Calculated properties

| compound | space group | system | method | remark | result |
|---|---|---|---|---|---|
| delafossite ScCuO2 | R-3m | +3% biaxial strain in the (0001) plane | r²SCAN-L | - | strain energy 14.19 meV atom⁻¹; average in-plane normal stress (+ tensile, − compressive) 6.447 GPa |
| In2Ti2O7 | C2/m, #12 | biaxially strained by +2% in the (001) plane, cell otherwise fixed | r2SCAN meta-GGA | doubtful: two programs disagree under PBEsol | strain energy 10.32 meV atom⁻¹ |
| NbCu7 | Fm-3m, #225 | biaxially strained by +1.6% in the (001) plane, cell otherwise fixed | DFT (PBEsol) | doubtful: the cells may be in different spin or electronic states, so their differences needn't come from the stated change | strain energy -0.387 meV atom⁻¹; average in-plane normal stress (+ tensile, − compressive) 4.593 GPa |
| CuIr7 | Fm-3m, #225 | (001) plane strained biaxially by -1% | GFN1-xTB (tight binding) | - | strain energy 2.218 meV atom⁻¹; average in-plane normal stress (+ tensile, − compressive) -2.898 GPa |